rev-vdW-DF2//r²SCAN+rVV10 run on hydroxylated β-Ga2O3(010), with 5.8 terminal OH and 5.8 bridging OH per nm², reaction O-InMe(dmp)* + H2O → O-In(OH)(dmp)* + CH4 (co-reactant's ligand exchange; following O-H* + InMe2(dmp) → O-InMe(dmp)* + CH4; the grafted In is bonded to two OH of the surface; dmp = 3-dimethylaminopropyl), 1.37 nm² cell (remark: not checked against measurements) finished: adsorption energy before reaction (negative if bound) = -0.70 eV, reaction energy (from the separated reactants to the separated products) = -0.72 eV, reaction energy (from the separated reactants to the separated products, at the best site found) = -1.63 eV, reaction energy (from the separated reactants to the adsorbed products, before desorption) = -0.91 eV, desorption energy of the gaseous product = 0.19 eV